Computed values

Q: What does r2SCAN give for Cs4F2ICl (P4/mbm) (remark: doubtful: it includes the strain energy of another functional's geometry)?
A: The energy relative to the ordered P4/m structure is 8.964 meV/atom.